{"formula": "silicon-I", "case": "Si vacancy, charge -1, spin 1/2, about C2v symmetry, nucleus: Si with 4 Si at 2.36 to 2.37 Å, 6.12 Å from the atom with the most spin, mean of 2 alike", "xc": "r2SCAN on HSE06 geometries", "remark": "not the lowest state that a search found; the ground state is unsure; the isotropic part lacks core polarization", "isotropic hyperfine interaction with the ²⁹Si nucleus [MHz]": -11.9, "axial component b of the ²⁹Si hyperfine tensor (A∥ = a + 2b) [MHz]": -1.81}
{"formula": "rutile-phase TiO₂", "case": "(101) film at -0.5% biaxial strain, space group P21/c, the ideal rutile cell's axes, single domain at 0 K and fixed strain", "xc": "DFT (PBEsol)", "remark": "the same calculation in r2SCAN+rVV10 missed its lab check; functionals disagree over twofold along one direction; its symmetry isn't settled; undoped rutile TiO2 comes out much too soft", "isotropic average of the static dielectric tensor": 550, "through-thickness static relative permittivity": 890, "ε_s along a": 370, "static dielectric constant along b": 335, "ε_c(0)": 930}
{"formula": "aluminum nitride", "sg": "P6₃mc, No. 186", "case": "wurtzite-type, sheared along [0001] on (101̄0) with the remaining stresses relaxed to zero", "xc": "DFT (r2SCAN)", "lowest vibrational frequency of a small supercell strained 17.5% in shear (rigid translations removed, imaginary shown as negative) [THz]": 4.35, "lowest vibrational frequency of a small supercell strained 24.5% in shear (rigid translations removed, imaginary shown as negative) [THz]": 3.37}
{"formula": "monoclinic hafnium oxide", "sg": "P2₁/c, No. 14", "case": "Hf-site Ru, minimum-energy configuration at every charge state", "xc": "hybrid DFT (HSE06)", "remark": "the supercell may bias an open shell's anisotropy; not checked against measurements", "formation energy shift per percent of tensile biaxial (001) strain, q = +1, at E_F = E_V [meV/%]": 158, "dE^f/dε under [100] uniaxial tension, charge state +1, E_F = E_V [meV/%]": 51}